First-principles data

Compound; Space group; Case; Functional; Result
beta-Ti3Au; -; silver incorporated on the titanium sublattice (Ag_Ti), site fraction 1/24; HSE06; ΔE_sub 1.28 eV
Na3BrI2; Immm; -; PBEsol; calculated minimum direct band gap 3.496 eV